Task: estimate the BEEF-vdW on rev-vdW-DF2 geometries result for an ordered monolayer of the carboxylic acid C11H5F17O2 (R-COOH → RCOO* + H*, R = 1H,1H,2H,2H-perfluorodecyl, H* on a surface anion) on adsorbate-free monoclinic HfO2(001) surface (molecular coverage 2.53 nm⁻², 2 per periodic cell) (remark: this kind of calculation missed its lab check; such changes were mostly too negative; includes a rearrangement of the surface).
Answer: change in work function after coating, taken as the vacuum-level step with band bending neglected -0.88 eV

Task: estimate the BEEF-vdW on rev-vdW-DF2 geometries result for an ordered monolayer of the phosphonic acid C6H7O3P (R-PO(OH)2 → RPO3* + H2, R = phenyl) on unmodified copper (100) (molecular coverage 5.26 nm⁻², 2 per periodic cell) (remark: this kind of calculation missed its lab check; such changes were mostly too negative).
Answer: ΔWF upon coating 0.13 eV

Q: What does r2SCAN+rVV10 on rev-vdW-DF2 geometries give for an ordered monolayer of the phosphonic acid C11H23O3P (R-PO(OH)2 → RPO3H* + ½ H2, R = undec-10-enyl) on bare Co(0001) (3.81 molecules per nm², 1 per cell) (remark: this kind of calculation missed its lab check; such changes were mostly too negative)?
A: The ΔWF upon coating is -1.37 eV.

Task: estimate the r2SCAN+rVV10 on rev-vdW-DF2 geometries result for an ordered monolayer of the carboxylic acid C13H26O2 (R-COOH → RCOO* + ½ H2, R = dodecyl) on unmodified gold (111) (molecular coverage 5.49 nm⁻², 2 per periodic cell) (remark: this kind of calculation missed its lab check; such changes were mostly too negative; without the herringbone reconstruction).
Answer: ΔWF upon coating -0.87 eV

Q: What does optB88-vdW on rev-vdW-DF2 geometries give for an ordered monolayer of the thiol C6H6S (R-SH → RS* + H*, R = phenyl, H* on a surface anion) on pristine Cu2O(111) (molecular coverage 3.23 nm⁻², 1 per periodic cell) (remark: this kind of calculation missed its lab check; such changes were mostly too negative; a non-stoichiometric surface may be more stable; includes a rearrangement of the surface)?
A: The change in work function after coating, taken as the vacuum-level step with band bending neglected is -1.24 eV.

Task: estimate the r2SCAN+rVV10 on rev-vdW-DF2 geometries result for an ordered monolayer of the carboxylic acid C19H38O2 (R-COOH → RCOO* + H*, R = octadecyl, H* on a surface anion) on clean alpha-Al2O3 (0001) (molecular coverage 3.41 nm⁻², 2 per periodic cell) (remark: this kind of calculation missed its lab check; such changes were mostly too negative).
Answer: change in work function after coating, taken as the vacuum-level step with band bending neglected -0.73 eV

Task: estimate the r2SCAN+rVV10 on rev-vdW-DF2 geometries result for an ordered monolayer of the carboxylic acid C9H18O2 (R-COOH → RCOO* + ½ H2, R = octyl) on bare Mo(110) (3.58 molecules per nm², 1 per cell) (remark: this kind of calculation missed its lab check; such changes were mostly too negative; a carboxylate has bent over, and binds through its carbon too).
Answer: ΔWF upon coating -1.00 eV

Task: estimate the rev-vdW-DF2 result for an ordered monolayer of the alkyne C20H38 (R-C≡CH → RCC* + ½ H2, R = octadecyl) on unmodified ruthenium (0001) (molecular coverage 3.97 nm⁻², 1 per periodic cell) (remark: this kind of calculation missed its lab check; such changes were mostly too negative).
Answer: ΔWF upon coating -1.28 eV

Task: estimate the r2SCAN+rVV10 on rev-vdW-DF2 geometries result for an ordered monolayer of the phosphonic acid C12H24F3O3P (R-PO(OH)2 → RPO3H* + H*, R = 12,12,12-trifluorododecyl, H* on a surface anion) on bare monoclinic WO3(001) (1.84 molecules per nm², 1 per cell) (remark: this kind of calculation missed its lab check; such changes were mostly too negative; protons moved, so the layer isn't quite the equation's product).
Answer: change in work function after coating, taken as the vacuum-level step with band bending neglected -0.97 eV

Task: estimate the rev-vdW-DF2 result for an ordered monolayer of the thiol C2H6S (R-SH → RS* + H*, R = ethyl, H* on a surface anion) on bare (101)-oriented anatase TiO2 substrate (molecular coverage 3.45 nm⁻², 2 per periodic cell) (remark: this kind of calculation missed its lab check; such changes were mostly too negative; protons moved, so the layer isn't quite the equation's product).
Answer: change in work function after coating, taken as the vacuum-level step with band bending neglected -1.57 eV

Q: What does r2SCAN+rVV10 on rev-vdW-DF2 geometries give for an ordered monolayer of the phosphonic acid C4H11O3P (R-PO(OH)2 → RPO3H* + H*, R = butyl, H* on a surface anion) on bare wurtzite ZnO(10-10) (molecular coverage 2.39 nm⁻², 2 per periodic cell) (remark: this kind of calculation missed its lab check; such changes were mostly too negative; protons moved, so the layer isn't quite the equation's product)?
A: The change in work function after coating, taken as the vacuum-level step with band bending neglected is -0.37 eV.

Q: What does optB88-vdW on rev-vdW-DF2 geometries give for an ordered monolayer of the carboxylic acid C19H38O2 (R-COOH → RCOO* + ½ H2, R = octadecyl) on unmodified tantalum (110) (molecular coverage 3.72 nm⁻², 2 per periodic cell) (remark: this kind of calculation missed its lab check; such changes were mostly too negative; noisy by about 0.05 eV; a carboxylate has bent over, and binds through its carbon too)?
A: The ΔWF upon coating is -1.73 eV.

Task: estimate the rev-vdW-DF2 result for an ordered monolayer of the thiol C8H18S (R-SH → RS* + ½ H2, R = octyl) on pristine TiN(100) (molecular coverage 3.2 nm⁻², 2 per periodic cell) (remark: this kind of calculation missed its lab check; such changes were mostly too negative).
Answer: ΔWF upon coating 0.96 eV

Task: estimate the optB88-vdW on rev-vdW-DF2 geometries result for an ordered monolayer of the carboxylic acid C3H6O2 (R-COOH → RCOO* + ½ H2, R = ethyl) on unmodified tungsten (110) (molecular coverage 4.04 nm⁻², 2 per periodic cell) (remark: this kind of calculation missed its lab check; such changes were mostly too negative; noisy by about 0.05 eV).
Answer: ΔWF upon coating -1.87 eV

Task: estimate the optB88-vdW on rev-vdW-DF2 geometries result for an ordered monolayer of the alkene C10H20 (Si-H* + R-CH=CH2 → Si-CH2CH2R*, R = octyl) on Si(111) surface whose outermost atoms are each bonded to one terminal H (molecular coverage 3.13 nm⁻², 2 per periodic cell) (remark: this kind of calculation missed its lab check; such changes were mostly too negative).
Answer: change in work function after coating, taken as the vacuum-level step with band bending neglected -0.68 eV

Q: What does r2SCAN+rVV10 on rev-vdW-DF2 geometries give for an ordered monolayer of the thiol C18H38S (R-SH → RS* + ½ H2, R = octadecyl) on unmodified silver (111) (molecular coverage 3.97 nm⁻², 2 per periodic cell) (remark: this kind of calculation missed its lab check; without the metal adatoms that real thiolates bind; such changes were mostly too negative)?
A: The ΔWF upon coating is -0.70 eV.